Calculated properties

compound, symmetry, system, functional, remark, result
K2Nd(NO3)5·2H2O(010) surface, Fdd2, "terminated by H (out of KOH), with H, O, KO (out of KOH), N, 2 O, O, O, O, O, N, NdNO, N, O, O, O, O, 2 O, N, KOH, H, O, O, H, KOH and N beneath, from the bulk band edges", r²SCAN, 4f levels left out, ionization potential 6.15 eV
YMnRuGe2(001) surface, I-4m2, "terminated by a half layer of Y, with Ge beneath", r²SCAN, -, γ_surf 1.57 J/m^2